LAK gives Ti substituting for Hf in a TiN(001)/monoclinic HfO2(010)/TiN(001) stack carrying 7.5 extra O atoms per nm² (at interface 1, 2.9 Å from the electrode's outer plane, bonded to 7 O, 9.4×10¹³ per cm²) (remark: one site in one model; not checked against measurements) a formation energy at the electrode's Fermi level (against hcp Ti and hcp Hf) of 1.14 eV.